Computed values

Calculations on Mn₄Al₃Si₅ (manganese aluminum silicide) (space group P4mm) with r²SCAN (remark: the magnetic order is undecided) yield a net moment of 0.00 μB/atom. Calculations on Ti₄Ta₁₁ intermetallic (space group C2/m) with GGA-PBEsol yield a net moment of 0.00 μB/atom. With r²SCAN, we obtain for O₂TeY₂ (space group C2/c) a net moment of 0.00 μB/atom. With vdW-DF-cx, we obtain for ZnGaAl₂ intermetallic (space group P4/mmm) a net moment of 0.00 μB/atom. With r²SCAN, we obtain for LiTiO2 (space group Fd-3m) a net moment of 0.03 μB/atom. Calculations on TlSbSe2 (space group P21/m) with r²SCAN+rVV10 yield a net moment of 0.00 μB/atom. Calculations on YHSe (space group P-6m2) with r²SCAN yield a net moment of 0.00 μB/atom. Calculations on Ag₂Be₇Te₈ (silver beryllium telluride) (space group P-4m2) with r²SCAN+rVV10 yield a net moment of 0.00 μB/atom. Calculations on RbLiMg5Zn2Te8 (space group Cm) with HSEsol yield a net moment of 0.00 μB/atom. Calculations on MgRh₃Al₂ intermetallic (space group P4/mmm) with r²SCAN yield a net moment of 0.00 μB/atom. With r²SCAN+U, we obtain for TlCoO₃ (thallium cobalt oxide) (space group Pnma) a net moment of 0.00 μB/atom. With r²SCAN, we obtain for Sc₄HfN₅ (scandium hafnium nitride) (space group I4/m) a net moment of 0.00 μB/atom. With r²SCAN+rVV10, we obtain for NaGaTe3 (space group Pnma) a net moment of 0.00 μB/atom. With r²SCAN+rVV10, we obtain for NF3 (space group I-43m) a net moment of 0.00 μB/atom. Calculations on PoTe₅ (space group Cmcm) with rev-vdW-DF2 yield a net moment of 0.00 μB/atom. With r²SCAN, we obtain for O₁₆Sr₂Te₇ (space group P1) a net moment of 0.00 μB/atom.